formula  symmetry  system  method  remark  result
2H-YCuO$_{2}$  -  -  rev-vdW-DF2  doubtful: it includes the strain energy of another functional's geometry  formation enthalpy -2.58 eV/atom
orthorhombic ordered AlP$_{0.8}$Sb$_{0.2}$  Imm2  -  r²SCAN  -  calculated lowest direct bandgap 0.843 eV
cubic FeSi$_{2}$  Fm-3m  +3.6% (001) biaxial strain, out-of-plane dimension fixed  DFT-LDA  doubtful: differences from other cells or methods may come from unequal k-meshes, smearings or other settings; without LO-TO splitting  ω$_{max}$(Γ) 290 1/cm
hexagonal AsSeBr  P6$_{3}$mc  -  PET-OMat-S+D3(BJ) (machine-learned potential)  -  lowest optical-branch frequency at the BZ center (negative for an imaginary mode) 19.72 1/cm; average lattice thermal conductivity at 300 K 2.784 W m⁻¹ K⁻¹; κ$_{ph}$(300 K) perpendicular to the c axis 3.921 W m⁻¹ K⁻¹; c-axis phonon thermal conductivity κ$_{ph}$ at T = 300 K 0.510 W m⁻¹ K⁻¹; isotopically pure lattice thermal conductivity κ$_{pure}$ at 300 K, averaged over x, y and z 2.799 W m⁻¹ K⁻¹
trigonal HfZr$_{2}$S$_{4}$Se$_{2}$  P-3m1  -  rVV10  -  average volume per atom 23.9 Å3/atom
orthorhombic Al$_{4}$NAs$_{3}$  Amm2  +3% (010) biaxial strain, out-of-plane dimension fixed  GGA-PBEsol  -  E$_{strain}$ 18.31 meV/atom; mean in-plane stress (negative in compression) 4.839 GPa
tetragonal CdCuZn$_{2}$  P4/mmm  lattice fixed to that of AgCuZn$_{2}$  GGA-PBEsol  -  product of resistivity and electron mean free path along the c direction 12.44 10⁻¹⁶ Ω m²
triclinic La$_{5}$YMo$_{2}$O$_{12}$  P1  -  WC  not the ground state  magnetic moment per atom 0.30 μ_B/atom